Simulation summary

| formula | symmetry | case | method | remark | true tensile stress at 1% strain [GPa] | true tensile stress at 2.5% strain [GPa] | true tensile stress at 5% strain [GPa] | true tensile stress at 7.5% strain [GPa] | true tensile stress at 8.8% strain [GPa] | true tensile stress at 10% strain [GPa] |
|---|---|---|---|---|---|---|---|---|---|---|
| Ru | P63/mmc | ordered alloy formed by replacing 1 out of every 16 Ru atoms with Ta, charge-neutral Ru15Ta cell with P-6m2 symmetry, under [0001] uniaxial tensile stress, remaining stresses zero | r2SCAN | run without spin, though a magnetic state lies lower at the highest stress | 5.49 | 13.1 | 24.2 | 33.4 | 37.0 | 39.7 |